{"compound": "NiCu2Al", "space_group": "I-4m2", "method": "r2SCAN+rVV10", "calculated energy band gap [eV]": 0.00}
{"compound": "La2Pt3NiGa4", "space_group": "P-4m2", "system": "neutral Ga interstitial, 30-atom cell, from the pure elements", "method": "DFT-r2SCAN", "formation enthalpy [eV]": 0.72}
{"compound": "KPbF2Br", "space_group": "Cmcm", "system": "(100) surface, film 11.9 angstroms in thickness", "method": "vdW-DF-cx", "remark": "doubtful: it includes the strain energy of another functional's geometry", "surface formation energy [J/m²]": 0.50}
{"compound": "YGa3Al2", "space_group": "P-3m1", "system": "(10-10) surface, film 11.7 angstroms in thickness", "method": "HSE12", "calculated energy band gap [eV]": 0.00}